Computed values

Compound & Symmetry & Case & Functional & Remark & Result \\
\hline
hexagonal GaN & - & complex of a substitutional Mn impurity at the Ga site and a substitutional S impurity at the N site, charge +1, Cs symmetry, local vibrational mode: the 3rd highest of 3, in a phonon gap & RPBE at r2SCAN's lattice & its lab check passed, but had no case like this & harmonic wavenumber 368 cm-1 \\
alpha-cristobalite SiO$_2$ (101) surface carrying 4.9 × 10¹⁴ single silanols/cm² & - & band of the Si-O stretch of OH bonded to Si (mixed with the motion of the slab's own bonds; the higher in wavenumber of 2 such; 2 modes per cell) at the reacting site after the step O-H* + Mo(NtBu)2(NMe2)2 → O-Mo(NtBu)2(NMe2)* + HNMe2, cell area 1.6 nm² & rev-vdW-DF2 & such values missed their lab check in r2SCAN+rVV10; the product may have lower forms & harmonic wavenumber (intensity-weighted mean) 933 cm-1 \\
Ru(0001) with no preadsorbed species & - & band of the rock of CH3 bonded to N (mixed with the antisymmetric N-C stretch of CH3 bonded to N; the 3rd highest in wavenumber of 3 such; 6 modes per cell) at the reacting site after the step Ti(NMe2)4 → Ti(NMe2)3* + NMe2*, cell area 1.0 nm² & PBEsol & such values missed their lab check in r2SCAN+rVV10; the product may have lower forms & harmonic wavenumber (intensity-weighted mean) 1026 cm-1 \\
a-InGaZnO$_4$ with 6.9 surface OH sites per nm² & - & band of the bend of OH bonded to two Zn (mixed with the twist of SiH2 bonded to two O; one mode per cell) at the reacting site after the step O-H* + O-SiH2(NHtBu)* → (O)2SiH2* + tBuNH2 (earlier: SiH2(NHtBu)2 binds at O-H and loses NHtBu as tBuNH2), cell area 1.2 nm² & r2SCAN+rVV10 & such values missed their lab check in r2SCAN+rVV10; one small patch, and a learned potential made the glass; the product may have lower forms & harmonic wavenumber 762 cm-1 \\
bare buckled-dimer Si(100)-p(2×2) surface & - & gain peak (mostly the antisymmetric C-H stretch of CH3 bonded to N; the higher in wavenumber of 2 such) in the infrared difference spectrum (after less before, reacting groups only, field normal to the surface, 20 cm-1 line width) of the step HfCp(NMe2)3 → Hf(C5H5)(NMe2)2* + NMe2*, cell area 1.2 nm² & r2SCAN+rVV10 & the product may have lower forms & harmonic wavenumber 3102 cm-1 \\
ZnTe & F-43m & vacancy of Zn next to interstitial H, charge -1, C3v symmetry, local vibrational mode: the highest of 2, mainly a stretch of Te-H & r2SCAN & - & harmonic wavenumber 2013 cm-1; harmonic wavenumber (64-site cell, one k-point) 2011 cm-1; harmonic wavenumber (D in place of the defect's H) 1429 cm-1 \\
(0001) surface of β-Si$_3$N$_4$ bearing 6.0 NH$_2$ and 6.0 NH per square nanometer & - & band of the rock of NH2 bonded to Si (mixed with the twist of NH2 bonded to Hf and Si; the higher in wavenumber of 2 such; one mode per cell) at the reacting site after the step N-H* + N-Hf(NH2)3* → (N)2Hf(NH2)2* + NH3 (earlier: HfCl4 binds at N-H and loses Cl as HCl, then NH3 replaces the grafted group's Cl with NH2, releasing HCl (three times)), cell area 1.5 nm² & PBEsol & such values missed their lab check in r2SCAN+rVV10; the product may have lower forms & harmonic wavenumber 941 cm-1 \\
hydroxylated monoclinic HfO2(001), with 7.6 bridging OH per nm² & - & band of the bend of OH bonded to two Hf (mixed with the symmetric Hf-O stretch of O bonded to two Hf; the 5th highest in wavenumber of 5 such; one mode per cell) at the reacting site after the step O-H* + (O)2HfCl2* → (O)3HfCl* + HCl (earlier: HfCl4 binds at O-H and loses Cl as HCl, then the grafted group loses Cl as HCl to another O-H; one surface proton had also moved), 1.1 nm² cell & r2SCAN+rVV10 & such values missed their lab check in r2SCAN+rVV10; the product may have lower forms; less sure, as it couples to atoms that were held & harmonic wavenumber 592 cm-1 \\